| crystal | case | theory | remark | electron affinity [eV] |
|---|---|---|---|---|
| GeSb$_2$Se$_4$ | 2D form | r2SCAN+rVV10 | doubtful | 5.5 |